compound; case; method; remark; mean bond distance from surface O to its 3 nearest-neighbor cations [Å]; average Bader charge on surface O atoms bonded to 3 cations [e]
freestanding (100)-oriented tetragonal Hf0.5Zr0.5O2 (P42/nmc) thin film with a thickness of 12 cation layers; Miller indices referred to a 3.6 × 3.6 × 5.2 Å cell, alternating Hf and Zr planes, clean surface; r2SCAN+rVV10; not checked against measurements; 2.15; -1.32